First-principles data

Compound & Symmetry & measured & Method & Remark & Debye temperature (elastic) [K] \\
\hline
NbVN2 & P3m1, #156 & - & HSE06 & - & 461.1 \\
V2Cu5Pd & C222, #21 & - & MACE-MPA-0 (machine-learned potential) & not the ground state & 361.3 \\
AuSiP2 & P-4m2, #115 & - & LDA & - & 302.7 \\
YSc2InN4 & Pmmm & - & PBEsol & - & 639.9 \\
YAuCu & I4mm, #107 & - & PBEsol & - & 218.5 \\
Ga3BAsSb2P & Pm, #6 & - & PET-OMAD-S (machine-learned potential) & - & 313.7 \\
trititanium aluminide & Pmmn, #59 & Ti0.75Al0.25 (alloy, α2): Debye temperature 495 K (calorimetric, low-temperature calorimetry) & PET-OMAD-S (machine-learned potential) & - & 481.2 \\
ScGaCO & P63mc, #186 & - & PBEsol & - & 675.5 \\
BaSrZnSb2 & Cmc21, #36 & - & PBEsol & - & 199.1 \\
GePb2Te3 & P-3m1, #164 & - & PBEsol & - & 212.9 \\
WRh3 & Pm-3m, #221 & - & PBEsol & - & 477.2 \\
GaSc4N5 & I-4, #82 & - & HISS & - & 530.1 \\
SnSi7C8 & P-4m2, #115 & - & PBEsol & - & 962.2 \\
AuPt2 & P-3m1, #164 & - & PBEsol & - & 215.0 \\
NaLiTa2S4 & P-3m1, #164 & - & LDA+SOC & - & 402.0 \\
NiAs-type scandium monotelluride & - & - & PBEsol & - & 282.6 \\
In2Ga2SbAs3 & P3m1, #156 & - & PBEsol & - & 254.6 \\
LuPd2Ag & P4/mmm & - & PBEsol & - & 271.1 \\
GeHfO3 & P21/m, #11 & - & r²SCAN & - & 373.7 \\
Sc2GaAlN4 & P4/mmm & - & PBEsol & - & 861.9 \\
Mo5RuCuAl & Pmm2, #25 & - & PBEsol & - & 485.1 \\
Al3BP3As & Pmm2, #25 & - & MACE-MPA-0 (machine-learned potential) & - & 473.7 \\
Sr3PbTe4 & Pmmm, #47 & - & PBEsol & - & 194.5 \\
Y4Te3S4 & C2/m, #12 & - & LDA & - & 270.8 \\
NbW3Si8 & Pmmm, #47 & - & PBEsol & - & 611.8 \\
Cd4BeSeTe4 & I-4m2, #119 & - & PBEsol & - & 183.0 \\
Ba2SrZn & P4/mmm, #123 & - & PBEsol & - & 147.6 \\
GaBP2 & P3m1, #156 & - & PBEsol & - & 610.9 \\
CaSrAgGa & F-43m, #216 & - & PBEsol & - & 216.1 \\
Sc4PSb3 & Cmmm, #65 & - & HSE06 & - & 343.0 \\
Sr3Se2Te & P-3m1, #164 & - & LDA & - & 253.4 \\
Ag2CuZn & P4mm & - & HSE06 & - & 230.3 \\